Simulation summary

When the Mg–vacancy complex (Mg<sub>Hf</sub>–V<sub>O</sub>) in ordered Hf<sub>0.5</sub>Zr<sub>0.5</sub>O<sub>2</sub> (Pc) (atomically ordered alloy, global-minimum geometry for each charge state q) is calculated with r²SCAN (remark: not checked against measurements), the Ω<sub>rel</sub> at q = 0 is 0.4 Å³, the slope of the defect formation energy versus biaxial strain in the (001) plane (tensile positive) for charge state 0 is 57 meV/% and the formation energy change per unit tensile strain under [100] uniaxial stress, defect charge 0 is 34 meV/%.

When wurtzite AlN with Ca on 16.7% of the cation sites and Ti on 16.7% of the cation sites ((0001) film at +3% biaxial strain, one quasi-random Al32Ca8Ti8N48 cell, lowest unconstrained path found for polarization reversal in 48 formula units) is calculated with PBEsol (remark: not checked against measurements), the transition-state energy for polarization switching, relative to the initial polar state is 36.2 meV per formula unit.

We ran HSE06 on r2SCAN geometries on a Ga atom (bonded to 4 O; 2.75 Å from the defect) at an O vacancy holding two H (charge +2; as one H on metal and a hydroxyl; the missing O was bonded to 2 Ga and 1 Zn; nearest metals Ga at 1.7 Å, Zn at 2.0 Å, Ga at 2.9 Å, Zn at 3.0 Å and Ga at 3.3 Å) in a-GaZnO (Ga:Zn = 1:5) (remark: such values missed their lab check; a learned potential made the glass) and found that its ⁷¹Ga NMR quadrupolar coupling parameter C_Q is 25.3 MHz.

When the Li interstitial (Li<sub>i</sub>) in arsenic triselenide (C2/m) (atoms exchanged with reservoirs of the pure elements) is calculated with HSE06 (remark: a lower state may be missing; not checked against measurements), the formation energy for E<sub>F</sub> in the middle of the band gap is -1.62 eV, the q minimizing the formation energy E<sub>f</sub>(q) at E<sub>F</sub> = E<sub>g</sub>/2 above the VBM is 1 e and the formation energy at the VBM for charge state +1 is -2.13 eV.

When (001)-oriented polar orthorhombic Hf<sub>0.5</sub>Zr<sub>0.5</sub>O<sub>2</sub> (space group Pca2_1) between short-circuited titanium-terminated TiN(111) electrodes (8 cation planes thick, ordered alloy, rock-salt TiN strained to fit the film, abrupt single-domain model, polarization counted from cubic fluorite, with 1/2 O removed and 1/2 N added for each outermost cation at its top interface, polarized toward the top interface, planes counted from the interface that the polarization points away from) is calculated with r2SCAN+rVV10 (remark: not checked against measurements; the film became distorted at an interface), the DOS(E<sub>F</sub>) of cation plane 1 is 0.22 per eV per cation, the DOS(E<sub>F</sub>) of cation plane 2 is 0.013 per eV per cation, the DOS(E<sub>F</sub>) of cation plane 3 is 0.0017 per eV per cation, the DOS(E<sub>F</sub>) of cation plane 4 is 0.00020 per eV per cation, the DOS(E<sub>F</sub>) of cation plane 5 is 0.00049 per eV per cation and the DOS(E<sub>F</sub>) of cation plane 6 is 0.0064 per eV per cation.

We ran r2SCAN+rVV10 on rev-vdW-DF2 geometries on an ordered monolayer of the thiol C6H5F9S (R-SH → RS* + H*, R = 1H,1H,2H,2H-perfluorohexyl, H* on a surface anion) on bare (001)-oriented monoclinic HfO<sub>2</sub> surface (remark: not checked against measurements; the surface may rebuild to a lower form; a small difference, which magnifies errors) and found that its reaction energy ΔE<sub>r</sub> per molecule inserted into the monolayer (from 2.53 to 3.79 molecules/nm², negative if downhill) is -2.0 eV.

When the band of the Ga-O stretch of O bonded to two Ga and In (mixed with the In-O stretch of O bonded to two Ga and In; one mode per cell) at the reacting site after the step O-GaMe2* + H2O → O-GaMe(OH)* + CH4 (earlier: GaMe3 binds at O-H and loses Me as CH4) on amorphous InGaZnO<sub>4</sub> slab bearing 6.9 OH per square nanometer of surface (lateral cell size 1.2 nm²) is calculated with rev-vdW-DF2 (remark: one small patch, and a learned potential made the glass; the product may have lower forms), the average length of the stretching bonds is 1.892 Å.

We ran LDA on Mg/W co-substituted Pca2₁ HfO<sub>2</sub> (Mg on 6.25% of cation sites, W on 6.25% of cation sites) (stress-free, one Hf<sub>28</sub>Mg<sub>2</sub>W<sub>2</sub>O<sub>64</sub> SQS, monodomain, 1 = long axis, 3 = polarization direction with fluorite as the nonpolar reference) (remark: not checked against measurements) and found that its elastic stiffness constant C<sub>11</sub> is 393 GPa, its elastic stiffness constant C<sub>22</sub> is 397 GPa, its elastic stiffness constant C<sub>33</sub> is 386 GPa, its elastic stiffness constant C<sub>23</sub> is 132 GPa, its elastic stiffness constant C<sub>13</sub> is 120 GPa and its elastic stiffness constant C<sub>12</sub> is 156 GPa.

We ran r2SCAN+rVV10 on phosphorus at the coherent interface between copper (111) and bilayer hexagonal BN (solute coverage 1 atom per 0.66 nm², 1:1 coincidence cell, 0° rotation, BN strained 0.7% and 0.7%) (remark: not checked against measurements; an idealized interface, with no sites tried inside the BN) and found that its E<sub>seg</sub>,min (from a bulk Cu substitutional site, negative if bound) is -1.03 eV.

We ran r2SCAN+rVV10 on the band of the twist of CH2 bonded to C and N (mixed with the wag of CH2 bonded to two C; the higher in wavenumber of 2 such; one mode per cell) at the reacting site after the step O-H* + SiMe3(NC4H8) → O-SiMe2(NC4H8)* + CH4 on Q³ α-cristobalite SiO<sub>2</sub>(101) surface (4.9 SiOH nm⁻²) (lateral cell size 1.6 nm²) (remark: such values missed their lab check in r2SCAN+rVV10; the product may have lower forms) and found that its harmonic vibrational wavenumber ν̃ is 1325 cm^-1.

When gaseous Pt(MeCp) (name: (methylcyclopentadienyl)platinum) is calculated with binary-encounter-Bethe (BEB) theory on G0W0 levels//ωB97X-D3(BJ) (remark: not checked against measurements), the peak electron-impact total ionization cross section (TICS) is 25.0 Å² and the electron energy E<sub>max</sub> at peak ionization cross section is 68 eV.

When the dissociation of adsorbed Al(CH<sub>3</sub>)<sub>2</sub>Cl into adsorbed Al(CH<sub>3</sub>)<sub>2</sub> and Cl on CH<sub>3</sub>-precovered Al/Sc-terminated Al<sub>3</sub>Sc(111) (8.6 CH<sub>3</sub>/nm²) (simulation cell of 1.16 nm² in the surface plane) is calculated with harmonic transition-state theory on r2SCAN+rVV10//rev-vdW-DF2 (remark: the same calculation in rev-vdW-DF2 missed its lab check on clean surfaces' barriers; may be too fast, as any rise to the separated fragments isn't counted), the log10(k<sub>f</sub>/s⁻¹) at 200 °C is -2.8, the log10(k<sub>f</sub>/s⁻¹) at 300 °C is -0.3, the log10(k<sub>f</sub>/s⁻¹) at 400 °C is 1.5 and the base-10 logarithm of the reaction probability per incident gas molecule at 300 °C, if not blocked by the layer is -11.9.

When Mo/Si-terminated tetragonal MoSi<sub>2</sub>(110) with one Mo atom at 2.3 Å depth replaced by In is calculated with rev-vdW-DF2 (remark: this method missed its lab check on pure metals), the energy change on replacing one molybdenum atom with indium drawn from gaseous InH<sub>3</sub> less 3/2 H<sub>2</sub>, the removed atom going to solid molybdenum is 2.12 eV and the E<sub>segr</sub> from a like site at 4.6 Å depth to this site (negative if exothermic) is -0.72 eV.

When Al(C<sub>2</sub>H<sub>5</sub>) adsorbed on the Al/Cu-terminated (001) surface of η2-CuAl, indexed with b < c < a is calculated with rev-vdW-DF2 (remark: this method missed its lab check), the formation energy w.r.t. Al(s) + CH<sub>4</sub>(g) + H<sub>2</sub>(g) is 1.00 eV.

We ran r2SCAN+rVV10//rev-vdW-DF2 on the reaction Ir(CH2CHCHCH2)(Cp)* → Ir(CH2CHCCH2)(Cp)* + H* on Ir(211) precovered with 7.7 CO per nm² (simulation cell of 1.82 nm² in the surface plane) (remark: the same calculation in rev-vdW-DF2 missed its lab check on clean surfaces' barriers) and found that its barrier height from the adsorbed reactant to the transition state is 0.93 eV and its transition-state energy referenced to the vapor-phase reactant is -2.53 eV.

When an O atom (neighbours Zn at 1.91 Å (which has 4 O), Zn at 1.91 Å (4 O), Zn at 1.95 Å (4 O)) in a-GaZnO (Ga:Zn = 1:2) (defect-free quenched configuration #4, spectral broadening 1 eV, measured ZnO peak used as the energy calibration standard) is calculated with r2SCAN with half a core hole (remark: not checked against measurements; a learned potential made the glass), the peak absorption cross section at the oxygen K edge (1st peak out of 3) is 1.26 Mb, the O K-edge XAS intensity at the top of peak 2 of 3 (as a cross section) is 0.60 Mb and the photoabsorption cross-section σ at the 3rd of 3 O K-edge peaks is 0.49 Mb.

When perovskite SrZrO3 with 2 Hf for Zr in 8 formula units (one quasi-random cell, stress-free, space group P21/m, pseudocubic axes a ≤ b ≤ c) is calculated with PBEsol (remark: not checked against measurements), the lattice constant a is 4.078 Å, the unit-cell edge length b is 4.088 Å, the c lattice parameter is 4.088 Å, the formula-unit volume is 68.16 Å³, the mean metal–anion–metal bridging angle between octahedra is 155.4 ° and the maximum deviation from 90° of the angles between lattice vectors is 0.5 °.

We ran r2SCAN molecular dynamics on one impact of a neutral 25 eV Cl atom on monolayer of MoS2 (incident along the normal, on a line that passes 1.44 Å from S at the top and 1.89 Å from S at the top, slab at 0 K, depths below the host's highest atom, negative above it) (remark: the total energy wasn't well conserved; one trajectory, not a mean) and found that its ΔPE at 29.9 fs is 11.00 eV, its ΔPE at 39.3 fs is 12.47 eV, its ΔPE at 182.4 fs is 15.09 eV, its ΔPE at 322 fs is 12.29 eV, its ΔPE at 489.9 fs is 9.23 eV and its ΔPE at 700.2 fs is 9.76 eV.

When an N atom (bonded to 2 C, and to Zn of the surface) of intact adsorbed pyridine on hydroxylated wurtzite ZnO(0001) (5.6 bridging OH/nm²) (at a coverage of 0.92/nm²) is calculated with r2SCAN ΔSCF on r2SCAN+rVV10 geometries (remark: the slab has an unscreened polarization field; the slab's own field lowers the top's lines by roughly 0.2 eV against the substrate's; a bond of the surface opens; less sure, as electrons probably drifted into a level that the hole pulls down), the BE(N 1s) relative to E<sub>vac</sub> of the surface prior to adsorption (single-line experimental calibration) is 403.55 eV.

When Mn diffusion along the Σ27 (115)[1-10] symmetric tilt grain boundary in fcc Cu is calculated with PBEsol (remark: the same calculation in r2SCAN missed its lab check; may depend on the cell's width), the activation energy in the easiest direction minus the bulk value is -0.31 eV and the activation energy of the triple product sδD_gb minus that of bulk diffusion (easiest direction) is -0.49 eV.

We ran HSE06 on the Hf–Hf complex (Hf<sub>Al</sub>–Hf<sub>Al</sub>) in theta-alumina (charge +1, spin 1/2, on the Al site with 6 O at a mean 1.93 Å and the Al site with 6 O at a mean 1.93 Å, about Cs symmetry, nucleus: Hf with 6 O at 2.02 to 2.15 Å, part of the defect and with the most spin, mean of 2 alike) (remark: hardly checked against measurements for such a metal; the orbital term is left out, and may be large; the isotropic part lacks core polarization) and found that its isotropic component of the ¹⁷⁷Hf hyperfine tensor is -40.9 MHz and its ¹⁷⁷Hf anisotropic hyperfine parameter b (A∥ = a + 2b) is -10.8 MHz.

When the reaction CH2C(C)CH2* → CH2CC* + CH2* on Al-terminated Ni2Al3(10-11) is calculated with harmonic transition-state theory on r2SCAN+rVV10//rev-vdW-DF2 (remark: the same calculation in rev-vdW-DF2 missed its lab check on barriers), the log10(k<sub>f</sub>/s⁻¹) at 200 °C is -2.9, the log10(k<sub>f</sub>/s⁻¹) at 300 °C is 0.1, the log10(k<sub>f</sub>/s⁻¹) at 400 °C is 2.2 and the log10(k<sub>rev</sub>/s⁻¹) at 300 °C, per site at unit coverages is 2.3.

When an MFM capacitor at V = 0 (film: Pca21 Hf<sub>0.5</sub>Zr<sub>0.5</sub>O<sub>2</sub> (001), both electrodes: W (110)) (8 cation planes thick, ordered alloy, bcc W strained to fit the film, single domain, polarization counted from cubic fluorite, with Sn in place of all the outermost cations at its top interface, polarized away from the top interface) is calculated with LDA on r2SCAN+rVV10 geometries (remark: not checked against measurements; an interface reacted), the change in electron barrier height at the top interface relative to the stoichiometric interface is 0.80 eV.

We ran harmonic transition-state theory on optB88-vdW//rev-vdW-DF2 on the elementary step Ru(CH<sub>2</sub>CHCHCH<sub>2</sub>)(CO)<sub>3</sub>* → Ru(CH<sub>2</sub>CHCHCH<sub>2</sub>)(CO)<sub>2</sub>* + CO* on Ru(0001) at an O precoverage of 10.1 nm⁻² (simulation cell of 1.59 nm² in the surface plane) (remark: the same calculation in rev-vdW-DF2 missed its lab check on clean surfaces' barriers; a ligand is bound by another atom than usual; the barrier may be too high, as the path starts above the reactants' lowest state; the saddle has no imaginary mode on a rigid slab; may be too fast, as any rise to the separated fragments isn't counted) and found that its log10(k<sub>f</sub>/s⁻¹) at 200 °C is 9.9, its log10(k<sub>f</sub>/s⁻¹) at 300 °C is 10.5 and its log10(k<sub>f</sub>/s⁻¹) at 400 °C is 10.9.

When tetragonal (P42/nmc) HfO2 with La on 9.38% of the cation sites and V on 9.38% of the cation sites (stress-free, one quasi-random Hf26La3V3O64 cell) is calculated with HSE06 on r2SCAN+rVV10 geometries (remark: the same calculation in r2SCAN+rVV10 missed its lab check; the polar phase is strongly distorted; the tetragonal cell is distorted, and is tetragonal only on average), the ΔE relative to the polar Pca2_1 phase is -22.3 meV per formula unit.

When the reaction Si2H6* + F* → SiH3SiH2* + HF* on Ru/Si-terminated CsCl-type RuSi(110) precovered with 12.3 F per nm² (0.97 nm² cell) is calculated with harmonic transition-state theory on rev-vdW-DF2 (remark: this method missed its lab check on clean surfaces' barriers; the surface itself rearranges; the layer rearranges into a lower form than its reference; a pose with a barely broken bond is lower; an adsorbate has partly split; an adsorbed state may be short-lived; the layer has a lower arrangement that the search missed; may include a further rebuilding of the surface; only an estimate, as no saddle converged), the log10(k<sub>rev</sub>/s⁻¹) at 300 °C, per site at unit coverages is 3.3.

When a 1T-HfS<sub>2</sub>-monolayer-supported Al2 cluster (lowest-energy structure found, unreacted with the surface) is calculated with HSE06+D3(BJ)//r2SCAN+rVV10 (remark: the same calculation in r2SCAN+rVV10 missed its lab check; the program warned about an electronic state), the cluster binding energy per atom vs. separated adatoms on the surface (positive = bound) is -0.04 eV, the E_(N−1) + E<sub>1</sub> − E<sub>N</sub> (adsorbed clusters and isolated adatom) is -0.09 eV and the cohesive energy per atom of the adsorbed cluster, including its bonding to the surface, vs. free atoms (positive = bound) is 2.35 eV.

We ran r2SCAN+rVV10 on HNMe2 adsorbed on bare tetragonal SrTiO3(001), SrO-ended (coverage 0.83 per nm², intact) (remark: the real surface's reconstruction is left out) and found that its adsorption-induced deformation energy of the surface is 0.05 eV, its adsorbate deformation energy is 0.03 eV, its interaction term of the adsorption energy, with adsorbate and surface in their deformed geometries is -0.94 eV and its E<sub>ads</sub>,nl (nonlocal dispersion part of the adsorption energy) is -0.22 eV.

When the etch step H2O2(g) → H2O (near the surface, with no covalent bond to it) + O (on a further C and a further H), with the surface's C-H parted (the first reaction of H2O2 near the C-C dimer bond of (*C)2(*CH)CH) on diamond(100)(2×1) with each dimer atom capped by one H (lateral cell area of 1.01 nm²) is calculated with r2SCAN+rVV10 (remark: this method missed its lab check on barriers; another bond may react more easily), the barrier height measured from the adsorbed state is 1.29 eV, the saddle-point energy relative to the separated reactants is 1.09 eV, the reverse activation energy is 4.26 eV and the overall activation energy, taken as the largest climb from any state to a later one is 1.29 eV.

We ran r²SCAN on the N–Si complex (N<sub>O</sub>–Si<sub>Y</sub>) in cubic yttrium oxide (charge +3, C1 symmetry, local vibrational mode: the 2nd highest of 5) (remark: its lab check passed, but had no case like this) and found that its Δω<sub>harm</sub> (²⁸Si→³⁰Si at defect Si) is -13.7 cm^-1 and its change in harmonic vibrational frequency on ¹⁸O labelling of one ¹⁶O lying 1.64 Å from the Si of the defect is -15.0 cm^-1.

We ran HSE06 on the oxygen interstitial (O_i) in the vicinity of the SiO<sub>2</sub>–4H-SiC(11-20) interface (3.5 Å into amorphous SiO<sub>2</sub> from interface 1, bonded to 1 O + 1 Si at charge +1 and to 2 Si at charge -2) (remark: one site in one model; a metastable level; the defect moves or rebonds away from this site; not converged with the cell's size; this method missed its lab check; includes rebonding) and found that its offset ΔQ of the potential energy minima in the configuration coordinate diagram, 0/-1 is 16.4 amu^½ Å.

When an O atom (bonded to 2 In and 1 Zn at 1.89 to 2.12 Å) in a-InZnO (In:Zn = 5:1) (pristine structure from quench run 5) is calculated with r²SCAN (remark: such values missed their lab check; a learned potential made the glass), the nuclear quadrupole coupling constant C_Q of ¹⁷O is 5.01 MHz and the η<sub>Q</sub> is 0.10.